Calculated properties

According to r²SCAN ΔSCF on r²SCAN+rVV10 geometries, an N atom (bonded to 3 C and In) of intact adsorbed (3-dimethylaminopropyl)dimethylindium on bare amorphous InGaZnO4 (coverage 0.86 per nm²) (remark: not checked against measurements; one small patch, and a learned potential made the glass; partly dissociated, with a bond stretched by over 18%; at best metastable, as a reacted form is lower) has a core-level N 1s binding-energy shift (relative to N bonded to 3 C and In in gaseous InMe2(dmp)) of 1.17 eV, an initial-state part of the N 1s shift (relative to N bonded to 3 C and In in gaseous InMe2(dmp)) of 2.11 eV and a final-state (screening) part of the N 1s shift (relative to N bonded to 3 C and In in gaseous InMe2(dmp)) of -0.94 eV.
At the PBEsol ΔSCF on r²SCAN+rVV10 geometries level, an N atom (in C9H17HfN2O3; bonded to 2 C and Hf; accepting an H bond from O; one of 2 alike) of the adsorbed product of the step O-Hf(C5H5)(NMe2)2* + O3 → O-Hf(NMe2)2(C5H5O3)* (earlier: HfCp(NMe2)3 binds at O-H and loses NMe2 as HNMe2) on α-cristobalite SiO2(101) surface with 4.9 single silanol groups per nm² (at a coverage of 0.61/nm²) (remark: not checked against measurements; the product may have lower forms) shows a N 1s core-level shift (CLS) from the N site with 2 C and one Hf as bonded neighbors in gas-phase Hf(C5H5)(NMe2)3 of 0.48 eV.